Computed values

Within rev-vdW-DF2, monoclinic ordered GeSe0.75Te0.25 in Pm is found to have a reciprocal of the direction-averaged inverse hole effective mass of 0.338 m_e, a Voigt–Reuss–Hill shear modulus of 15.59 GPa, an E_VRH of 39.34 GPa and a VRH Poisson's ratio of 0.262.
tetragonal NaTaSO2 in P4/mmm (+2% isotropic strain within the (110) plane) was studied in GW (G0W0 from PBE), where its calculated lowest direct bandgap equals 2.365 eV.
Within PBEsol, trigonal Cd6S2Se3Te in P31m is found to have a CBM effective mass of 0.07 m_e.
tetragonal Pr-Pt-Ga compound PrPtGa3 in I-4m2 was studied in PBEsol, where its magnetic moment equals 0.43 Bohr magnetons per atom.
WMoTe4 in P-6m2 (at 1.5 GPa) was studied in LDA (remark: doubtful), where its reciprocal of the direction-averaged inverse hole effective mass equals 1.235 m_e.
hexagonal ordered Ge0.75Sn0.25 in P6_3mc was studied in LDA, where its density equals 5.598 g/cc, its average nearest-neighbor distance ⟨dNN⟩ equals 2.494 Å, its unit-cell parameter a equals 4.126 Å, its cell length c equals 13.54 Å and its mean bond length between the Sn site and its 4 nearest neighbours equals 2.578 Å.
Within LDA, a sheet of BiSbS3 is found to have a conduction band minimum below the vacuum level of 5.30 eV.
Within LDA, tetragonal Mn-Co-Ni compound Mn3CoNi8 in P4/mmm is found to have a unit-cell parameter a of 3.436 Å, a cell length c of 10.42 Å, a density of 9.355 g/cc, an average nearest-neighbor distance ⟨dNN⟩ of 2.430 Å, a shortest Mn nearest-neighbour distance of 2.430 Å and a maximum distance from Mn to its first-shell neighbors of 2.450 Å.
rock-salt hafnium nitride in Fm-3m was studied in LDA, where its average DOS within approximately ±0.2 eV of the Fermi level equals 0.293 states/eV per atom and its Fermi velocity averaged over the Fermi surface equals 11.26 10⁵ m/s.
Within r²SCAN, α-iron phosphate (remark: not the ground state; doubtful: it includes the strain energy of another functional's geometry) is found to have a ΔHf of -2.09 eV/atom. When it is measured, the formation enthalpy is -1267 kJ/mol, or -2.189 eV/atom (α, 298 K).
Within LAK, orthorhombic AlB3N4 in Imm2 is found to have a calculated VBM–CBM gap of 3.11 eV.
cubic lanthanum bismuthide in Fm-3m was studied in PET-MAD-S 1.6 (machine-learned potential), where its Voigt–Reuss–Hill shear modulus equals 23.10 GPa, its E_VRH equals 58.09 GPa, its second-order elastic constant C11 equals 97.89 GPa, its second-order elastic constant C12 equals 10.86 GPa and its second-order elastic constant C44 equals 14.69 GPa.
Within r²SCAN, monoclinic ordered Sn0.5Si0.5O2 in Cc (uniaxial [100] strain of -1.5%) (remark: doubtful) is found to have a reciprocal of the direction-averaged inverse hole effective mass of 5.334 m_e.
Within rSCAN, MnP-type platinum monogermanide in Pnma is found to have a calculated VBM–CBM gap of 0.00 eV. In the lab, it shows a band gap of 0 eV (B31, a metal, no gap).
Within MACE-MPA-0 (machine-learned potential), monoclinic TiSi3O8 in C2/m is found to have a mean atomic volume of 8.6 Å3/atom.
triclinic NaH4N3C3O4 in P-1 (uniaxial [001] strain of -2%) was studied in PET-MAD-S 1.6+D3(BJ) (machine-learned potential), where its total energy per atom referenced to zero strain equals 0.972 meV per atom and its axial stress under uniaxial loading (tensile positive) equals -1.645 GPa.
Within LAK, monoclinic Pt-Pd-Ni compound PtPdNi2 in Cm (ferromagnetic (100) planes stacked antiferromagnetically) is found to have an average DOS within approximately ±0.2 eV of the Fermi level of 1.038 states/eV per atom, a Fermi velocity averaged over the Fermi surface of 2.510 10⁵ m/s, a spin polarisation near the Fermi level of -30.43 % and a max. atomic spin moment ms of 0.971 μB.
Within MS2, manganite (HMnO2) is found to have a CBM effective mass of 1.63 m_e.
MgPbSSe in P3m1 was studied in PBEsol, where its mean atomic volume equals 30.1 Å3/atom.
A sheet of platinum diselenide was studied in PET-MAD-S 1.6+D3(BJ) (machine-learned potential) (remark: without LO-TO splitting), where its maximum zone-center phonon frequency (no LO-TO splitting) equals 222 1/cm.
A sheet of ordered In0.5Ga0.5S0.75Te0.25 was studied in PBE, where its IP equals 5.56 eV.
tetragonal Bi2ScAlO6 (bismuth scandium aluminum oxide) in P4/mmm (under an applied pressure of 6 GPa) was studied in PBE0, where its calculated lowest direct bandgap equals 2.858 eV.
tetragonal ordered HgS0.5Se0.5 in P-4m2 (uniaxial [001] strain of +1%) was studied in PBE, where its mean atomic volume equals 28.9 Å3/atom.
cubic ordered Si0.125Ge0.875 in P-43m was studied in Tersoff (force field), where its mean atomic volume equals 22.3 Å3/atom.